{"compound": "MoReS3Se", "space_group": "Cm", "system": "sheet, 2 layers", "method": "r²SCAN+D3(BJ)", "remark": "doubtful", "work function φ [eV]": 4.3}
{"compound": "Hf2Ti2VSe10", "system": "As substituting for Se (next to 1 Hf and 2 Ti) in a sheet, 5% As", "method": "DFT (r2SCAN)", "remark": "doubtful", "work function φ [eV]": 5.5}
{"compound": "MoCo2", "system": "(001) film, about 8 Å thick ({0001} on the underlying hexagonal axes), with Al for the outermost Co", "method": "vdW-DF2", "work function φ [eV]": 4.7}
{"compound": "SrMg5Pd2", "space_group": "Immm", "system": "(010) slab, film 8.2 angstroms in thickness", "method": "DFT-PBEsol", "work function φ [eV]": 3.3}